- (1 0 0) InV2O5 surface (Cmcm), InV2O5 termination above InV2O5: r²SCAN isotropic surface stress f (tensile positive) 2.6 N/m
- (1 0 1) Y2Al surface (Pnma), Y termination above Al and 2 Y: r²SCAN isotropic surface stress f (tensile positive) 0.9 N/m
- (0 1 0) Ag3AsS4 surface (Pmn2_1), 2 S termination above 2 Ag: r²SCAN isotropic surface stress f (tensile positive) 0.3 N/m
- (3 1 1) In3S4 surface (Fd-3m), half a layer of In termination above 3 S: r²SCAN isotropic surface stress f (tensile positive) 1.2 N/m
- (0 0 1) ZrSi2 surface (Fddd), ZrSi2 termination above ZrSi2: r²SCAN isotropic surface stress f (tensile positive) 1.8 N/m
- (1 0 0) 3C-SrIrO3 surface, half a layer of Ir2O2 termination above Sr, 2 O, 2 O, Sr and Ir2O2: r²SCAN isotropic surface stress f (tensile positive) 0.6 N/m
- Sr2Ag2SbP (P-6m2), (11-24) surface, ending in Sr2Ag2SbP over Sr2Ag2SbP: r²SCAN+rVV10 isotropic surface stress f (tensile positive) 0.6 N/m
- (0 1 0) orthorhombic SrCuO2 surface, O termination above Sr: r²SCAN isotropic surface stress f (tensile positive) 1.8 N/m
- YbAu (Pnma), (001) surface, ending in YbAu over YbAu: r²SCAN isotropic surface stress f (tensile positive) 0.6 N/m
- (1 0 1) AgZn2GaSe4 surface (I-42m), half a layer of Ag termination above Se: r²SCAN isotropic surface stress f (tensile positive) -0.1 N/m
- Sc2In (P63/mmc), (0001) surface, ending in half a plane of Sc over ScIn: r²SCAN isotropic surface stress f (tensile positive) 0.5 N/m
- (0 0 1) MnFeCuGe2 surface (Pmma), half a layer of Cu termination above Fe: r²SCAN isotropic surface stress f (tensile positive) -0.3 N/m
- (01-12) kagome Fe3Sn2 surface (R-3m), Sn termination above 2 Fe: r²SCAN isotropic surface stress f (tensile positive) 1.3 N/m
- AuCu3-type YSn3 (Pm-3m), (110) surface, ending in half a plane of YSn over 2 Sn: r²SCAN isotropic surface stress f (tensile positive) 1.1 N/m
- (1 0 1) V7Sn surface (I4/mmm), half a layer of Sn termination above V: r²SCAN isotropic surface stress f (tensile positive) 1.0 N/m
- AlB2-type MgB2 (P6/mmm), (0001) surface, ending in half a plane of Mg over 2 B: r²SCAN isotropic surface stress f (tensile positive) 0.8 N/m
- (0 0 1) HfZr4C5 surface (I4/mmm), ZrC termination above ZrC and HfC: r²SCAN isotropic surface stress f (tensile positive) 2.8 N/m
- (1 0 1) α-V3S surface, half a layer of S termination above V: r²SCAN isotropic surface stress f (tensile positive) 2.8 N/m
- (1 0 1) CuHg2GaTe4 surface (I-42m), half a layer of Cu termination above Te: r²SCAN+rVV10 isotropic surface stress f (tensile positive) 0.0 N/m
- (0 0 1) CrB-type NbB surface, NbB termination above NbB: r²SCAN isotropic surface stress f (tensile positive) 2.8 N/m
- (0001) SrSn3 surface (R-3m), Sr termination above 3 Sn: r²SCAN isotropic surface stress f (tensile positive) 0.5 N/m
- (10-11) PuS surface (R-3m), half a layer of Pu termination above S: r²SCAN isotropic surface stress f (tensile positive) -0.1 N/m
- BaCuSn2 (Cmcm), (001) surface, ending in BaCuSn2 over BaCuSn2: r²SCAN isotropic surface stress f (tensile positive) 1.5 N/m
- Co2MnAl (Fm-3m), (111) surface, ending in half a plane of Mn over Co: r²SCAN isotropic surface stress f (tensile positive) -0.3 N/m
- (0 1 0) Y2As4O9 surface (P-1), YO termination above AsO: r²SCAN isotropic surface stress f (tensile positive) 1.0 N/m
- C3H4KN3OS3 (P-1), (011) surface, ending in H (out of HN) over S (out of HS), H (out of HS), N (out of HN) and C: r²SCAN+rVV10 isotropic surface stress f (tensile positive) 0.2 N/m
- (1 0 0) Gd2Cu2Cd surface (P4/mbm), half a layer of Cd termination above Cu: r²SCAN isotropic surface stress f (tensile positive) 0.8 N/m
- (0 1 0) TmNiGe2 surface (Cmcm), Ge termination above Tm: r²SCAN isotropic surface stress f (tensile positive) 1.1 N/m
- (10-110) Ba2Pt surface (R-3m), Ba termination above Pt: r²SCAN+rVV10 isotropic surface stress f (tensile positive) 0.2 N/m
- (1 0 0) Heusler Ni2ZnGe surface, half a layer of ZnGe termination above 2 Ni: r²SCAN isotropic surface stress f (tensile positive) 2.2 N/m
- (0001) Lu2In surface (P6_3/mmc), half a layer of Lu termination above LuIn: r²SCAN isotropic surface stress f (tensile positive) 0.8 N/m
- (1 1 1) Mn2Fe21B6 surface (Fm-3m), 3 Fe termination above 3 Fe and 3 B: r²SCAN isotropic surface stress f (tensile positive) 1.5 N/m